Simulation summary

hydroxylated α-cristobalite SiO2(101) (single silanols, 4.9 OH/nm²), band of the wag of CH2 bonded to C and O (mixed with the umbrella of CH3 bonded to C; 3 modes per cell) at the reacting site after the step O-H* + Hf(OEt)4 → O-Hf(OEt)3* + EtOH, A_cell = 1.6 nm² / r²SCAN+rVV10 (remark: such values missed their lab check in r2SCAN+rVV10; the product may have lower forms) / intensity-weighted centroid of the harmonic frequencies 1395 cm-1